First-principles data

## zinc-blende InP (F-43m), Ru on In's site, charge +1, no free-carrier scattering, 1e20 defects/cm³
PBEsol (partly with r²SCAN force constants) + T-matrix and Boltzmann transport results
remark: the same calculation in r2SCAN missed its lab check on dopants that give free carriers; the defect's scattering is probably a little low; from a small supercell, whose images affect the defect strongly
mode-averaged phonon-defect scattering rate at 0.5 THz with only the interatomic force constants (IFCs) perturbed: 0.017 ns⁻¹
mode-averaged phonon-defect scattering rate at 1 THz with only the interatomic force constants (IFCs) perturbed: 0.70 ns⁻¹
mode-averaged phonon-defect scattering rate at 1.5 THz with only the interatomic force constants (IFCs) perturbed: 15 ns⁻¹
mode-averaged phonon-defect scattering rate at 2 THz with only the interatomic force constants (IFCs) perturbed: 51 ns⁻¹
mode-averaged phonon-defect scattering rate at 3 THz with only the interatomic force constants (IFCs) perturbed: 7.4 ns⁻¹

## rutile SnO₂, sodium-on-tin substitution, defect charge -3, concentration 1e20 cm⁻³, carrier-phonon scattering not included
HSE06 (partly with r²SCAN force constants) + T-matrix and Boltzmann transport results
remark: the same calculation in r2SCAN missed its lab check on dopants that give free carriers; the defect's scattering is probably a little low; the change in the bonds probably reaches beyond the atoms calculated
mode-averaged phonon-defect scattering rate at 1.5 THz with only the interatomic force constants (IFCs) perturbed: 1.4 ns⁻¹
mode-averaged phonon-defect scattering rate at 2 THz with only the interatomic force constants (IFCs) perturbed: 7.3 ns⁻¹
mode-averaged phonon-defect scattering rate at 3 THz with only the interatomic force constants (IFCs) perturbed: 83 ns⁻¹
mode-averaged phonon-defect scattering rate at 4 THz with only the interatomic force constants (IFCs) perturbed: 110 ns⁻¹
mode-averaged phonon-defect scattering rate at 6 THz with only the interatomic force constants (IFCs) perturbed: 180 ns⁻¹
mode-averaged phonon-defect scattering rate at 8 THz with only the interatomic force constants (IFCs) perturbed: 120 ns⁻¹